First-principles data

RPBE//r2SCAN+rVV10 run on (01-12) surface of InF₃, reaction In* + 3 F* + NMe3(g) → In vacancy + InF3(NMe3)(g) at a top In atom (originally bonded to 6 F), 1.17 nm² surface cell (remark: not checked against measurements) finished: ΔE_rxn per atom removed (overall reaction) = 2.14 eV
LAK with a full core hole on r2SCAN geometries run on In-Ga-O in the amorphous phase (In:Ga at. ratio 1:2), O atom (neighbours Ga at 1.86 Å (which has 4 O), Ga at 1.90 Å (5 O), In at 2.07 Å (5 O); 3.8 Å from the defect) at an O vacancy (charge 0; the missing O was bonded to 1 In and 2 Ga; nearest metals Ga at 1.7 Å, In at 1.8 Å, Ga at 2.4 Å, Ga at 3.4 Å and Ga at 3.4 Å), broadened by 1 eV, energy scale aligned to the experimental peak of ZnO (remark: not checked against measurements; a learned potential made the glass; it may ionize in a larger cell) finished: oxygen K-shell absorption cross-section σ at the spectrum's only peak = 1.07 Mb